Computed values

## LaAuSnS3 (Cmcm)
PET-OMat-S (machine-learned potential) results
lowest optical phonon at the zone centre (negative if imaginary): -43.21 cm⁻¹

## Ga2NP (Pmn21)
GGA-PBEsol results
elastic Debye temperature: 479.0 K